Q: What does PBE give for N8 Pb3 Si3 (#6)?
A: The calculated Eg is 0.19 eV.

Task: estimate the MACE-MPA-0 (machine-learned potential) result for As1 Ga1 In1 P1 (#25).
Answer: formation energy per atom -0.29 eV atom⁻¹

Q: What does LDA give for Zn2InGa3O8 (R-3m) (on the lattice of Zn2InAl3O8) (remark: doubtful)?
A: The reciprocal of the direction-averaged inverse hole effective mass is 2.721 m₀.

Task: estimate the rev-vdW-DF2 result for Ca3SnI8 (P3m1) (+1% biaxial strain in the (0001) plane).
Answer: me* 0.41 m₀

Q: What does PBEsol give for spinel ZnNi2O4 (remark: doubtful: the average over energy may be far from the value at the Fermi level itself, and can even change the other way)?
A: The electronic density of states near the Fermi level (within about 0.4 eV) is 0.537 states/eV per atom and the spin polarization near the Fermi level is 81.12 %.

Task: estimate the r2SCAN result for an isolated sheet of Mo1 S4 W1 (both in-plane lattice constants changed by +0.5%).
Answer: reciprocal of the direction-averaged inverse hole effective mass 2.167 m₀, strain energy Es 0.709 meV per atom and mean in-plane 2D stress (positive = tensile) 0.899 N/m

Q: What does revPBE give for Ge1 Hf1 O4 (#14) (remark: doubtful: it includes the strain energy of another functional's geometry)?
A: The formation energy per atom is -2.28 eV atom⁻¹.

Q: What does PBE give for InGa2P3 (I-4m2)?
A: The reciprocal of the direction-averaged inverse hole effective mass is 0.190 m₀.

Task: estimate the MS2 result for Ru2GeSi (Pmn21) (on the lattice of Ni2GeSi).
Answer: electronic density of states near the Fermi level (within about 0.2 eV) 0.699 states/eV per atom

Task: estimate the PBE result for VOsGe (Cm).
Answer: largest atomic spin magnetic moment 1.330 Bohr magnetons

Q: What does PBEsol give for In2Ga2P3As (Pmm2)?
A: The volume is 23.3 Å³/atom.

Task: estimate the PBEsol result for Cd1 Mg4 S1 Te4 (#44).
Answer: formation energy per atom -0.80 eV atom⁻¹